crystal & space group & case & functional & remark & result \\
\hline
SiC & F$\bar{4}$3m & extrinsic SF on (111) & HSE06 on r2SCAN geometries & not checked against measurements & fault energy -9.9 mJ/m² \\
polar orthorhombic (Pca21) Hf$_{0.5}$Zr$_{0.5}$O$_2$ with La on 6.25% of the cation sites and P on 6.25% of the cation sites & - & stress-free, one quasi-random Hf14Zr14La2P2O64 cell, single domain, axis 1 the long one and 3 along the polarization as counted from fluorite & HSE06 & not checked against measurements; the polar phase is strongly distorted; a more distorted form of the stress-free polar phase is lower & elastic constant C11 207 GPa; elastic constant C22 304 GPa; elastic constant C33 339 GPa; elastic constant C23 125 GPa; elastic constant C13 63 GPa; elastic constant C12 123 GPa \\
F⁻-assisted hydrolysis of the Si–N bond in the silicon nitride cluster model Si(NH$_2$)$_2$F-NHSiH$_3$ in aqueous solution & - & 3 further explicit waters, etchant at 1 mol/L, associative path & ωB97M-V/C-PCM//B3LYP-D4 & this method missed its lab check; the change with temperature is unreliable; probably overstates the barrier, as another protonated group would leave first; ωB97M-V's Si-N barriers are far below those from measured etch rates & log10 of the Eyring rate per bond in s⁻¹ (80 °C, 1 mol/L of etchant) 1.5 \\
Ge–O bond-breaking reaction in the etching of SiGe oxide by aqueous HF with H$_3$O⁺, modeled by the Ge(OH)$_3$-OSiH$_3$ cluster & - & 3 further explicit waters, etchant at 1 mol/L, its parts already together, associative path & LC-ωPBE-D3(BJ)/SMD//B3LYP-D4 & this method missed its lab check; in ωB97M-V/SMD it lies below a neighboring minimum, so is no barrier from that side & Gibbs energy of the second transition state relative to the separated reactants (H transfer, 25 °C) 27.9 kJ/mol \\
reaction Ni(CH3N(CH2)CH2CH(CH3)O)(dmap)* → Ni(dmap)* + CH3N(CH2)CH2CH(CH3)O* on Ni-terminated δ-Ni2Si(100) (axes b < a < c) & - & dmap: 1-dimethylamino-2-propoxide & optB88-vdW//rev-vdW-DF2 & the same calculation in rev-vdW-DF2 missed its lab check; the saddle has no imaginary mode on a rigid slab & activation barrier from the adsorbed reactant 0.71 eV \\
surface step MoF$_2$* + H* → MoF* + HF* on the (110) face of molybdenum & - & - & optB88-vdW//rev-vdW-DF2 & this method puts whole depositions too far uphill & reaction energy (each species adsorbed separately) 2.03 eV \\
tetragonal (P42/nmc) HfO2 with Al on 12.5% of the cation sites and compensating vacancies on 3.12% of the O sites, with the dopants clustered on neighbouring sites & - & stress-free, Hf28Al4O62 cell & HSE06 on r2SCAN+rVV10 geometries & the same calculation in r2SCAN+rVV10 missed its lab check; the tetragonal cell is distorted, and is tetragonal only on average & energy relative to the polar Pca21 phase -6.1 meV per formula unit \\
Sr–Ru pair (neutral atoms, isolated) & - & lowest electronic state found, spin-unrestricted & scalar-relativistic r2SCAN & - & expectation value of S² (0.8 Å apart) 0.00; expectation value of S² (0.9 Å apart) 0.00; expectation value of S² (1 Å apart) 0.00; expectation value of S² (1.1 Å apart) 0.00; expectation value of S² (1.2 Å apart) 0.00; expectation value of S² (1.3 Å apart) 0.00 \\
the gas-phase ion-pair formation e⁻ + Mo(PMe3) → Mo⁻ + PMe3⁺ + e⁻ & - & - & PBE0-D3(BJ)//ωB97X-D3(BJ) & not checked against measurements; a ground state's spin is unsure & thermochemical threshold energy at 0 K 7.73 eV \\
CsCl-type NiAl(110) / NaCl-type TaN(111) (7 atomic planes, Ta-terminated) / CsCl-type NiAl(110) junction & - & listed from the bottom up, matched at 8:11:8 surface cells, strained by up to 2.4%, each crystal's close-packed rows turned from the last one's by 8° then 8° & r2SCAN + Landauer transport & this method missed its lab check on sharp joins of pure metals; an idealized interface & specific resistance 2.67 fΩ m²; mean electron reflection probability 73.3 %; Landauer conductance per area 0.2745 ×10¹⁵ S/m² \\
amorphous HfO2 with 6.7 OH per nm² & - & inhibitor layer of isopropanol (bound by iPrOH + OH* → C3H7O* + H2O), 1.19 nm² cell, 0.8 molecules per nm² & r2SCAN+rVV10 & one patch of a glass that a learned potential made & highest occupied level of the slab (relative to vacuum) -5.60 eV; lowest unoccupied level of the slab (relative to vacuum) -1.25 eV \\
SiH$_3$F adsorbed on the silicon-terminated (021) face of the C49 polymorph of TiSi$_2$ (a axis shortest, b axis longest) & - & - & rev-vdW-DF2 & - & zero-point energy change on adsorption 0.02 eV; net Bader charge on the adsorbate -0.14 e; work function change on adsorption (one adsorbate per 1.36 nm²) 0.17 eV; highest harmonic wavenumber of the adsorbate 2203 cm-1 \\
Al$_2$Sc & Fd$\bar{3}$m & Sc antisite on the Al site & r2SCAN + defect scattering theory & not checked against measurements & residual resistivity in the dilute limit 34.4 μΩ cm per at.% \\
the gas-phase dissociative electron attachment e⁻ + Si(O)MeF → SiOF + CH3⁻ & - & - & ωB97M-V//ωB97X-D3(BJ) & not checked against measurements & thermochemical threshold energy at 0 K 3.76 eV \\
bare Cu(111) vs. methylated amorphous SiO$_2$ standing in for SiOCH, σ(Si-CH$_3$) = 2.8 nm⁻², σ(OH) = 1.4 nm⁻² & - & initial uptake of RuO4 after the inhibitor methanethiol (100 Pa; a full layer wherever it stays), precursor at 10 Pa & transition-state theory on optB88-vdW//r2SCAN+rVV10 (no better than guessing on published processes) & r2SCAN+rVV10 missed its lab check on sticking probabilities; first steps on ideal surfaces, not a film's selectivity; one patch of a glass that a learned potential made; the slab may have a lower form; this approach missed its lab check on selectivity & log10 of the uptake rate on Cu(111) over that on SiOCH (150 °C) 11.6 \\
aqueous half-reaction [MoF2(OH)3(H2O)]⁻ + H⁺ + e⁻ ⇌ [MoF2(OH)2(H2O)2]⁻ & - & - & PBE0-D3(BJ)/SMD//B3LYP-D4 with no outer waters & the same calculation in ωB97M-V/SMD missed its lab check; the method's mean absolute error on like measurements is 0.38 V & standard reduction potential vs SHE -0.57 V \\